1. ZrV2Fe9 [R-3m]: r²SCAN V quadrupolar coupling constant CQ (absolute value) 1.38 MHz, highest NQR transition frequency for V 0.296 MHz
2. orthorhombic NaCuZrTeSe2 [Cmcm]: r²SCAN Cu quadrupolar coupling constant CQ (absolute value) 4.07 MHz, highest NQR transition frequency for Cu 2.33 MHz, Zr-site Vzz 4.17 ×10²¹ V/m², EFG asymmetry (Zr) 0.08, Zr quadrupolar coupling constant CQ (absolute value) 17.7 MHz, highest NQR transition frequency for Zr 5.32 MHz
3. HfTi4Bi4 [I4/m]: r²SCAN Ti quadrupolar coupling constant CQ (absolute value) 11.0 MHz, highest NQR transition frequency for Ti 2.36 MHz, Bi-site Vzz -26.1 ×10²¹ V/m², EFG asymmetry (Bi) 0.07, Bi quadrupolar coupling constant CQ (absolute value) 266 MHz, highest NQR transition frequency for Bi 44.3 MHz
4. BaZn(SeO4)2 [R-3]: r²SCAN Zn quadrupolar coupling constant CQ (absolute value) 1.89 MHz, highest NQR transition frequency for Zn 0.567 MHz, Se-site Vzz -0.57 ×10²¹ V/m², EFG asymmetry (Se) 0.00